Simulation summary

Compound  Symmetry  Functional  Result
CsNa<sub>2</sub>Bi  No. 225  TASK  calculated band gap 2.14 eV
VMnGaC  P-6m2  rev-vdW-DF2  net magnetic moment 0.29 μB per atom
Nb3SnO6  P6322  HSE06 hybrid DFT  calculated band gap 0.00 eV
Mg2Au2Ga  Fdd2  PET-MAD-S 1.6 (machine-learned potential)  volume 18.6 Å³ per atom